Computed values

HISS gives near-interfacial V_O defect with one N atom added, a-SiO2 on a-InGaZnO4 (5.6 Å into the a-SiO2 from interface 1) (remark: one site in one model; a metastable level in HSE06; the passivant doesn't stay bonded at the defect; includes a wider rearrangement of the stack; an unsure charge correction; its depth differs with its charge; the same calculation in HSE06 missed its lab check) a trap energy E_T − E_V for the +5/+4 transition, with respect to the a-InGaZnO4 valence band of 0.70 eV.